Calculated properties

We ran vdW-DF-cx on Sc$_{6}$As$_{4}$SeS [C2] and found that its density of states within about 0.4 eV of the Fermi energy is 0.341 states/eV per atom.